DFT results

Nb2VSiN [Cmcm] by r2SCAN => energy of formation -0.9 eV/atom
thallium(I) chloride (TlCl) [Cmcm] by r2SCAN+rVV10 => energy of formation -1.2 eV/atom; vs experiment: TlCl (CsCl type, Pm-3m): formation enthalpy = -204 kJ/mol
CaTaAs$_2$F$_{13}$ [P1] by r2SCAN => energy of formation -3.0 eV/atom
CaPdBi [F$\bar{4}$3m] by r2SCAN+rVV10 => energy of formation -0.8 eV/atom
ordered AgBr$_{0.5}$Cl$_{0.5}$ [P4/mmm] by r2SCAN+rVV10 => energy of formation -0.5 eV/atom
Cs$_{10}$Cd$_2$O$_7$ [P$\bar{1}$] by PBE => energy of formation -1.0 eV/atom
ScIrSn [P-62m] by r2SCAN => energy of formation -0.9 eV/atom
ScGeAsO$_6$ [P312] by r2SCAN => energy of formation -2.2 eV/atom